## amorphous InGaZnO_x (In/Ga/Zn molar ratio 5/1/6), O atom (bonded to 3 In; 2.82 Å from the defect) at an O vacancy holding one H (charge -1; as H on metal; the missing O was bonded to 2 In and 2 Zn; nearest metals Zn at 1.8 Å, In at 1.9 Å, In at 1.9 Å, Zn at 2.5 Å and Zn at 3.1 Å)
r²SCAN results
remark: not checked against measurements; a learned potential made the glass; the structure isn't a minimum in HSE06; metals trap two of the electrons, and in HSE06 such forms are almost never as stable as charge +1; without the cell's charged background, about 0.2 eV higher per unit of positive charge; with the core hole its sign may differ
initial-state O 1s binding-energy shift (relative to its element's mean in the defect-free film): -0.34 eV
initial-state O 1s binding-energy shift (relative to the same atom without the defect): -0.11 eV

## Ga2O3 with an amorphous structure, O atom (bonded to 3 Ga; 3.85 Å from the defect) at an O vacancy holding two H (charge +2; as one H on metal and a hydroxyl; the missing O was bonded to 3 Ga; nearest metals Ga at 1.8 Å, Ga at 1.9 Å, Ga at 2.3 Å, Ga at 3.0 Å and Ga at 3.7 Å)
r²SCAN results
remark: not checked against measurements; a learned potential made the glass; without the cell's charged background, about 0.2 eV higher per unit of positive charge; with the core hole its sign may differ
initial-state O 1s binding-energy shift (relative to its element's mean in the defect-free film): -0.20 eV
initial-state O 1s binding-energy shift (relative to the same atom without the defect): 0.09 eV

## amorphous In-Zn oxide (In:Zn = 2:1), O atom (bonded to 3 In and 1 Zn; 2.84 Å from the defect) at interstitial H (charge -1; as a hydroxyl; nearest metals In at 2.5 Å, Zn at 2.5 Å, In at 2.6 Å, In at 2.7 Å and In at 3.0 Å)
r²SCAN results
remark: not checked against measurements; a learned potential made the glass; it may ionize in a larger cell; metals trap two of the electrons, and in HSE06 such forms are almost never as stable as charge +1; without the cell's charged background, about 0.2 eV higher per unit of positive charge; with the core hole its sign may differ
initial-state O 1s binding-energy shift (relative to its element's mean in the defect-free film): -0.33 eV
initial-state O 1s binding-energy shift (relative to the same atom without the defect): -0.05 eV

## amorphous In-Ga-Zn oxide (In:Ga:Zn = 2:3:1), O atom (neighbours In at 2.08 Å (which has 6 O), In at 2.09 Å (6 O), In at 2.14 Å (6 O)), defect-free, quenched sample 7
r²SCAN results
remark: not checked against measurements; a learned potential made the glass
initial-state O 1s binding-energy shift (relative to its element's mean in the defect-free film): -0.41 eV

## In-Ga-O in the amorphous phase (In:Ga at. ratio 1:1), O atom (bonded to 1 In and 2 Ga; 2.77 Å from the defect) at an O vacancy holding one H (charge -1; as H on metal; the missing O was bonded to 1 In and 2 Ga; nearest metals Ga at 2.0 Å, Ga at 2.2 Å, In at 2.3 Å, In at 2.8 Å and In at 3.5 Å)
r²SCAN results
remark: not checked against measurements; a learned potential made the glass; metals trap two of the electrons, and in HSE06 such forms are almost never as stable as charge +1; includes a lasting rearrangement of the glass; without the cell's charged background, about 0.2 eV higher per unit of positive charge; with the core hole its sign may differ
initial-state O 1s binding-energy shift (relative to its element's mean in the defect-free film): -0.20 eV
initial-state O 1s binding-energy shift (relative to the same atom without the defect): 0.23 eV

## a-InGaZnO4 obtained at a quenching rate of 3 K ps⁻¹, O atom (bonded to 2 In and 2 Ga; 2.84 Å from the defect) at an O vacancy with one H 2.9 Å away (charge -1; as H on metal; the missing O was bonded to 3 In; the metals nearest to the vacant site are In at 1.9 Å, In at 1.9 Å, In at 2.0 Å, Zn at 2.9 Å and Ga at 3.5 Å)
r²SCAN results
remark: not checked against measurements; a learned potential made the glass; metals trap two of the electrons, and in HSE06 such forms are almost never as stable as charge +1; includes a lasting rearrangement of the glass; without the cell's charged background, about 0.2 eV higher per unit of positive charge; with the core hole its sign may differ
initial-state O 1s binding-energy shift (relative to its element's mean in the defect-free film): 0.39 eV
initial-state O 1s binding-energy shift (relative to the same atom without the defect): -0.10 eV

## Ga-Zn-O in the amorphous phase (Ga:Zn at. ratio 1:2), O atom (bonded to 1 Ga and 3 Zn; 2.79 Å from the defect) at interstitial H (charge -1; as H on metal; nearest metals Zn at 1.7 Å, Ga at 1.7 Å, Ga at 2.7 Å, Zn at 2.8 Å and Zn at 3.1 Å)
r²SCAN results
remark: not checked against measurements; a learned potential made the glass; usually not the lowest form at this charge; without the cell's charged background, about 0.2 eV higher per unit of positive charge; with the core hole its sign may differ
initial-state O 1s binding-energy shift (relative to its element's mean in the defect-free film): 0.37 eV
initial-state O 1s binding-energy shift (relative to the same atom without the defect): -0.20 eV

## Ga-Zn-O in the amorphous phase (Ga:Zn at. ratio 2:1), O atom (bonded to 2 Ga and 1 Zn; 3.10 Å from the defect) (the lower in shift of 2 such) at interstitial H (charge +1; as a hydroxyl; nearest metals Zn at 2.4 Å, Ga at 2.4 Å, Ga at 2.6 Å, Zn at 2.6 Å and Ga at 2.8 Å)
r²SCAN results
remark: not checked against measurements; a learned potential made the glass; includes a lasting rearrangement of the glass; without the cell's charged background, about 0.2 eV higher per unit of positive charge; with the core hole its sign may differ
initial-state O 1s binding-energy shift (relative to its element's mean in the defect-free film): 0.03 eV
initial-state O 1s binding-energy shift (relative to the same atom without the defect): -0.13 eV

## amorphous InGaZnO_x (In/Ga/Zn molar ratio 2/1/3), O atom (bonded to 1 In, 2 Ga and 1 Zn; 3.09 Å from the defect) at interstitial H (charge -1; as a hydroxyl; nearest metals Ga at 2.3 Å, In at 2.7 Å, Zn at 2.7 Å, In at 2.9 Å and In at 3.0 Å)
r²SCAN results
remark: not checked against measurements; a learned potential made the glass; the structure isn't a minimum in HSE06; it may ionize in a larger cell; metals trap two of the electrons, and in HSE06 such forms are almost never as stable as charge +1; without the cell's charged background, about 0.2 eV higher per unit of positive charge; with the core hole its sign may differ
initial-state O 1s binding-energy shift (relative to its element's mean in the defect-free film): 0.64 eV
initial-state O 1s binding-energy shift (relative to the same atom without the defect): -0.04 eV

## In-Zn-O in the amorphous phase (In:Zn at. ratio 1:2), O atom (bonded to 1 In and 3 Zn; to 2 In and 2 Zn without the defect; 2.67 Å from the defect) at an O vacancy holding two H (charge 0; as two H on metals; the missing O was bonded to 2 In and 1 Zn; nearest metals Zn at 1.8 Å, In at 1.9 Å, In at 2.4 Å, In at 3.1 Å and Zn at 3.6 Å)
r²SCAN results
remark: not checked against measurements; a learned potential made the glass; with the core hole its sign may differ
initial-state O 1s binding-energy shift (relative to its element's mean in the defect-free film): -0.37 eV
initial-state O 1s binding-energy shift (relative to the same atom without the defect): -0.48 eV

## amorphous InGaZnO_x (In/Ga/Zn molar ratio 1/4/1), O atom (bonded to 1 Ga and 2 Zn; 1.63 Å from the defect) at an O vacancy with one H 2.5 Å away (charge +1; as H on metal; the missing O was bonded to 3 Ga; the metals nearest to the vacant site are Ga at 1.8 Å, Ga at 2.2 Å, Ga at 2.3 Å, Zn at 2.8 Å and Ga at 3.1 Å)
r²SCAN results
remark: not checked against measurements; a learned potential made the glass; without the cell's charged background, about 0.2 eV higher per unit of positive charge; with the core hole its sign may differ
initial-state O 1s binding-energy shift (relative to its element's mean in the defect-free film): -0.01 eV
initial-state O 1s binding-energy shift (relative to the same atom without the defect): 0.37 eV

## In-Zn-O in the amorphous phase (In:Zn at. ratio 1:5), O atom (bonded to 3 Zn; 2.83 Å from the defect) at interstitial H (charge -1; as a hydroxyl; nearest metals Zn at 2.4 Å, Zn at 2.4 Å, In at 2.6 Å, Zn at 2.7 Å and In at 2.9 Å)
r²SCAN results
remark: not checked against measurements; a learned potential made the glass; it may ionize in a larger cell; metals trap two of the electrons, and in HSE06 such forms are almost never as stable as charge +1; without the cell's charged background, about 0.2 eV higher per unit of positive charge; with the core hole its sign may differ
initial-state O 1s binding-energy shift (relative to its element's mean in the defect-free film): -0.51 eV
initial-state O 1s binding-energy shift (relative to the same atom without the defect): 0.18 eV

## In-Zn-O in the amorphous phase (In:Zn at. ratio 1:1), O atom (bonded to 4 In; 3.59 Å from the defect) at interstitial H (charge -1; as a hydroxyl; nearest metals In at 2.6 Å, Zn at 2.6 Å, In at 2.6 Å, In at 2.9 Å and Zn at 2.9 Å)
r²SCAN results
remark: not checked against measurements; a learned potential made the glass; metals trap two of the electrons, and in HSE06 such forms are almost never as stable as charge +1; includes a lasting rearrangement of the glass; without the cell's charged background, about 0.2 eV higher per unit of positive charge; with the core hole its sign may differ
initial-state O 1s binding-energy shift (relative to its element's mean in the defect-free film): 0.23 eV
initial-state O 1s binding-energy shift (relative to the same atom without the defect): 0.01 eV

## amorphous In-Zn oxide (In:Zn = 1:3), O atom (bonded to 1 In and 3 Zn; 2.28 Å from the defect) at an O vacancy (charge +2; the missing O was bonded to 4 Zn; nearest metals Zn at 1.5 Å, Zn at 1.9 Å, Zn at 2.8 Å, Zn at 2.9 Å and Zn at 3.0 Å)
r²SCAN results
remark: not checked against measurements; a learned potential made the glass; includes a lasting rearrangement of the glass; without the cell's charged background, about 0.2 eV higher per unit of positive charge; with the core hole its sign may differ
initial-state O 1s binding-energy shift (relative to its element's mean in the defect-free film): -0.02 eV
initial-state O 1s binding-energy shift (relative to the same atom without the defect): 0.26 eV

## amorphous InGaZnO_x (In/Ga/Zn molar ratio 3/2/1), O atom (bonded to 2 In and 1 Ga; 3.00 Å from the defect) at an O vacancy (charge +2; the missing O was bonded to 2 In, 1 Ga and 1 Zn; nearest metals In at 2.5 Å, Zn at 2.5 Å, In at 2.6 Å, Ga at 3.1 Å and Ga at 3.1 Å)
r²SCAN results
remark: not checked against measurements; a learned potential made the glass; without the cell's charged background, about 0.2 eV higher per unit of positive charge; with the core hole its sign may differ
initial-state O 1s binding-energy shift (relative to its element's mean in the defect-free film): -0.04 eV
initial-state O 1s binding-energy shift (relative to the same atom without the defect): 0.16 eV

## In-Ga-O in the amorphous phase (In:Ga at. ratio 1:2), O atom (bonded to 4 Ga; to 3 Ga without the defect; 3.19 Å from the defect) at an O vacancy holding one H (charge -1; as H on metal; the missing O was bonded to 2 Ga; nearest metals Ga at 1.4 Å, Ga at 1.7 Å, Ga at 2.6 Å, In at 2.9 Å and In at 3.5 Å)
r²SCAN results
remark: not checked against measurements; a learned potential made the glass; metals trap two of the electrons, and in HSE06 such forms are almost never as stable as charge +1; without the cell's charged background, about 0.2 eV higher per unit of positive charge; with the core hole its sign may differ
initial-state O 1s binding-energy shift (relative to its element's mean in the defect-free film): -0.09 eV
initial-state O 1s binding-energy shift (relative to the same atom without the defect): -0.24 eV

## amorphous InGaZnO_x (In/Ga/Zn molar ratio 10/1/1), O atom (bonded to 4 In; 2.72 Å from the defect) at an O vacancy (charge +2; the missing O was bonded to 4 In; nearest metals In at 2.1 Å, In at 2.4 Å, In at 2.4 Å, In at 2.7 Å and In at 3.6 Å)
r²SCAN results
remark: not checked against measurements; a learned potential made the glass; without the cell's charged background, about 0.2 eV higher per unit of positive charge; with the core hole its sign may differ
initial-state O 1s binding-energy shift (relative to its element's mean in the defect-free film): 0.20 eV
initial-state O 1s binding-energy shift (relative to the same atom without the defect): 0.45 eV

## amorphous InGaZnO_x (In/Ga/Zn molar ratio 1/3/6), O atom (neighbours Zn at 1.87 Å (which has 4 O), Zn at 1.90 Å (4 O), Zn at 1.93 Å (4 O); 2.41 Å from the defect) at an O vacancy holding one H (charge +1; as H on metal; the missing O was bonded to 1 Ga and 3 Zn; nearest metals Zn at 1.7 Å, Zn at 2.1 Å, Ga at 2.7 Å, Zn at 2.7 Å and Ga at 3.5 Å)
r²SCAN results
remark: not checked against measurements; a learned potential made the glass; without the cell's charged background, about 0.2 eV higher per unit of positive charge; with the core hole its sign may differ
initial-state O 1s binding-energy shift (relative to its element's mean in the defect-free film): -0.08 eV
initial-state O 1s binding-energy shift (relative to the same atom without the defect): 0.52 eV

## Ga-Zn-O in the amorphous phase (Ga:Zn at. ratio 1:1), O atom (bonded to 1 Ga and 2 Zn; 3.93 Å from the defect) at an O vacancy (charge +2; the missing O was bonded to 2 Ga and 1 Zn; nearest metals Ga at 2.0 Å, Ga at 2.1 Å, Zn at 2.1 Å, Ga at 2.2 Å and Ga at 3.2 Å)
r²SCAN results
remark: not checked against measurements; a learned potential made the glass; includes a lasting rearrangement of the glass; without the cell's charged background, about 0.2 eV higher per unit of positive charge; with the core hole its sign may differ
initial-state O 1s binding-energy shift (relative to its element's mean in the defect-free film): -0.07 eV
initial-state O 1s binding-energy shift (relative to the same atom without the defect): 0.30 eV

## In-Zn-O in the amorphous phase (In:Zn at. ratio 5:1), O atom (bonded to 3 In and 1 Zn; 3.56 Å from the defect) at two interstitial H from a split H2 (charge 0; as one H on metal and a hydroxyl; the metals nearest to either H are In at 1.8 Å, Zn at 2.3 Å, Zn at 2.4 Å, In at 2.8 Å and In at 2.8 Å)
r²SCAN results
remark: not checked against measurements; a learned potential made the glass; with the core hole its sign may differ
initial-state O 1s binding-energy shift (relative to its element's mean in the defect-free film): 0.10 eV
initial-state O 1s binding-energy shift (relative to the same atom without the defect): 0.36 eV

## amorphous In-Ga oxide (In:Ga = 2:1), O atom (bonded to 1 In and 2 Ga; 3.09 Å from the defect) at interstitial H (charge -1; as H on metal; nearest metals Ga at 1.6 Å, In at 2.5 Å, In at 2.8 Å, In at 3.0 Å and Ga at 3.2 Å)
r²SCAN results
remark: not checked against measurements; a learned potential made the glass; usually not the lowest form at this charge; without the cell's charged background, about 0.2 eV higher per unit of positive charge; with the core hole its sign may differ
initial-state O 1s binding-energy shift (relative to its element's mean in the defect-free film): 0.06 eV
initial-state O 1s binding-energy shift (relative to the same atom without the defect): -0.15 eV

## Ga-Zn-O in the amorphous phase (Ga:Zn at. ratio 5:1), O atom (bonded to 2 Ga and 1 Zn; 3.93 Å from the defect) at interstitial H (charge +1; as a hydroxyl; nearest metals Ga at 2.5 Å, Ga at 2.6 Å, Ga at 2.6 Å, Ga at 2.7 Å and Ga at 3.3 Å)
r²SCAN results
remark: not checked against measurements; a learned potential made the glass; includes a lasting rearrangement of the glass; without the cell's charged background, about 0.2 eV higher per unit of positive charge; with the core hole its sign may differ
initial-state O 1s binding-energy shift (relative to its element's mean in the defect-free film): 0.15 eV
initial-state O 1s binding-energy shift (relative to the same atom without the defect): -0.14 eV

## amorphous InGaZnO_x (In/Ga/Zn molar ratio 1/1/2), O atom (neighbours Zn at 1.97 Å (which has 4 O), Zn at 1.97 Å (4 O), Ga at 2.00 Å (5 O), Zn at 2.08 Å (4 O); 2.56 Å from the defect) at an O vacancy (charge +2; the missing O was bonded to 4 Zn; nearest metals Zn at 1.9 Å, Zn at 2.2 Å, Zn at 2.4 Å, Zn at 2.7 Å and Zn at 2.9 Å)
r²SCAN results
remark: not checked against measurements; a learned potential made the glass; without the cell's charged background, about 0.2 eV higher per unit of positive charge; with the core hole its sign may differ
initial-state O 1s binding-energy shift (relative to its element's mean in the defect-free film): 0.44 eV
initial-state O 1s binding-energy shift (relative to the same atom without the defect): 0.68 eV

## amorphous In-Ga-Zn oxide (In:Ga:Zn = 1:3:2), O atom (bonded to 3 Ga; 3.20 Å from the defect) at interstitial H (charge +1; as a hydroxyl; nearest metals Ga at 2.5 Å, Ga at 2.5 Å, Ga at 3.3 Å, Zn at 3.4 Å and Ga at 3.5 Å)
r²SCAN results
remark: not checked against measurements; a learned potential made the glass; without the cell's charged background, about 0.2 eV higher per unit of positive charge; with the core hole its sign may differ
initial-state O 1s binding-energy shift (relative to its element's mean in the defect-free film): 0.65 eV
initial-state O 1s binding-energy shift (relative to the same atom without the defect): -0.10 eV